1. epsilon-Ag3Sn (Pmmn), (100) surface, 9.6 Å film: DFT-PBE (remark: doubtful: it includes the strain energy of another functional's geometry) E_surf 0.5 J/m^2
2. trigonal PdAuSn2(11-20) surface (No. 164), 8.3 Å thick film: DFT-PBE (remark: doubtful: it includes the strain energy of another functional's geometry) E_surf 0.9 J/m^2
3. CuPt-ordered InGaP2 (R3m), (11-20) surface, 8.1 Å film: PBEsol+D3(BJ) (remark: doubtful: it includes the strain energy of another functional's geometry) E_surf 0.9 J/m^2
4. orthorhombic YCoC2(010) surface (No. 38), 6.8 Å thick film: DFT (r2SCAN) (remark: doubtful: it includes the strain energy of another functional's geometry) E_surf 2.5 J/m^2
5. wurtzite MgTe (P63mc), (11-20) surface, 4.6 Å film: DFT-PBE E_surf 0.3 J/m^2
6. rhombohedral InGaAsBi(11-20) surface (No. 160), 13.2 Å thick film: DFT (r2SCAN) E_surf 0.5 J/m^2
7. tetragonal Fe2PtPd(100) surface (No. 139), 3.8 Å thick film: PET-OMat-S (machine-learned potential) E_surf 1.9 J/m^2
8. LaIrSi3 (I4mm), (100) surface, 8.5 Å film: DFT-PBE (remark: doubtful: it includes the strain energy of another functional's geometry) E_surf 1.2 J/m^2
9. tetragonal NiCu2(001) surface (No. 139), 21.1 Å thick film: SevenNet-l3i5 (machine-learned potential) E_surf 1.5 J/m^2
10. zinc-blende ZnS(110) surface (No. 216), 13.3 Å thick film: PET-MAD-S 1.6 (machine-learned potential) E_surf 0.5 J/m^2
11. rhombohedral In3Ga2P2As3(11-20) surface (No. 160), 6.3 Å thick film: DFT-PBE E_surf 0.5 J/m^2
12. orthorhombic Ta3CN2(010) surface (No. 38), 13.7 Å thick film: WC (remark: doubtful: it includes the strain energy of another functional's geometry) E_surf 3.6 J/m^2
13. monoclinic ZrO2 (P21/c), (010) surface, 10.4 Å film: DFT-PBE (remark: doubtful: it includes the strain energy of another functional's geometry) E_surf 2.3 J/m^2; vs lab value: ZrO2 (monoclinic, P21/c): mean surface energy = 2.9 J/m² (surface enthalpy, hydrated surface, averaged over facets, calorimetry on nanoparticles)
14. rhombohedral AgCrS2 (silver chromium disulfide) (No. 160), (11-20) facet, 5.3 Å thick film: DFT-PBE E_surf 0.6 J/m^2
15. Si3GeC2 (Cc), (010) surface, 15.2 Å film: PET-OMat-S (machine-learned potential) E_surf 1.3 J/m^2
16. orthorhombic TiCu2(001) surface (No. 63), 6.5 Å thick film: DFT (LDA) E_surf 2.0 J/m^2